Computed values

## In4GaTe3Se2 [R-3m]
PET-OMat-S (machine-learned potential) results
energy of formation: -0.33 eV/atom

## Ta2Se3S3 [Pm]
rev-vdW-DF2 results
energy of formation: -0.82 eV/atom